First-principles data

formula	symmetry	method	work function φ [eV]
Hf5Pd25Te8(001) slab	I4/m, #87	DFT (r2SCAN)	4.7